With TPSS, we obtain for HfZrO4 (space group I41/a) (+3% biaxial strain in the (001) plane, other dimensions held) a me* of 0.84 m_0.

Calculations on KNaCr2Se4 (potassium sodium chromium selenide) (space group C2/m, No. 12) (FM state) with vdW-DF-cx (remark: doubtful) yield a me* of 0.39 m_0.

With PBEsol, we obtain for ordered Sc0.8In0.2N (space group Immm, No. 71) (uniaxially strained by +2.4% along [001]) a me* of 0.30 m_0.

With r2SCAN+D3(BJ), we obtain for Sc2InN3 (scandium indium nitride) (space group P-3m1, No. 164) (+1% (10-10) biaxial strain) (remark: doubtful) a me* of 0.59 m_0.

With r2SCAN, we obtain for Na2BiNbO6 (sodium bismuth niobium oxide) (space group R3, No. 146) a me* of 0.43 m_0.

With PBEsol, we obtain for ordered Zr0.5Ti0.5O2 (space group P21/m, No. 11) (pressurized to 9 GPa) a me* of 1.66 m_0.

With r2SCAN, we obtain for Cd3Mg4O7 (space group Imm2) a me* of 0.28 m_0.

Calculations on ZrSi4GeN8 (space group I-4, No. 82) (-1.6% (001) biaxial strain) with GFN1-xTB (tight binding) yield a me* of 3.58 m_0.

With GFN1-xTB (tight binding), we obtain for MoWS2Se2 (space group Pm, No. 6) (+2% (001) biaxial strain) a me* of 0.88 m_0.

Calculations on KLaZr2O6 (potassium lanthanum zirconium oxide) (space group Pmma, No. 51) (+1.5% biaxial strain in (001), no Poisson relaxation) with PBE (remark: doubtful) yield a me* of 0.74 m_0.

With PBEsol, we obtain for ordered Ba0.5Ca0.5O (space group P-6m2, No. 187) a me* of 0.61 m_0.

Calculations on Ba2LaTaO6 (space group C2/m) with revPBE (remark: doubtful) yield a me* of 0.81 m_0.

Calculations on Li12CrMoN8 (lithium chromium molybdenum nitride) (space group P-4m2, No. 115) with PBEsol (remark: doubtful) yield a me* of 3.94 m_0.

With PBEsol, we obtain for PbSnO3 (space group Pca21) a me* of 0.58 m_0.

Calculations on karrooite (magnesium dititanate) (space group Cmcm, No. 63) (+2% (100) biaxial strain) with r2SCAN (remark: doubtful) yield a me* of 2.01 m_0.

Calculations on scheelite-type silver pertechnetate with optB88-vdW yield a me* of 1.07 m_0.

Calculations on SrMn2O4 (strontium manganese oxide) (space group C2/c, No. 15) (uniaxially strained by +1.5% along [100]) with PBE (remark: doubtful) yield a me* of 1.48 m_0.

With PBEsol, we obtain for La2YTaO7 (space group Cmmm) (remark: doubtful) a me* of 0.77 m_0.

Calculations on HfWO5 (hafnium tungsten oxide) (space group Pmn21, No. 31) with RPBE yield a me* of 0.76 m_0.

With r2SCAN, we obtain for Mg2ZnO3 (magnesium zinc oxide) (space group P-6m2, No. 187) (+0.5% (0001) biaxial strain) a me* of 0.33 m_0.

With PBEsol, we obtain for HfZr2TiO8 (hafnium zirconium titanium oxide) (space group P2, No. 3) a me* of 0.82 m_0.

Calculations on CsCl-type CsBr (space group Pm-3m) (at 1 GPa) with PBE+D3(BJ) yield a me* of 0.30 m_0.

Calculations on MgZn6O7 (magnesium zinc oxide) (space group C2/m, No. 12) with PBE yield a me* of 0.19 m_0.

With PBEsol, we obtain for cubic rubidium lead bromide a me* of 0.19 m_0.